Calculated properties

When PbBi2S4 [Pnma] is calculated with r²SCAN, the largest effective mass of either carrier type along any direction is 2.07 m0.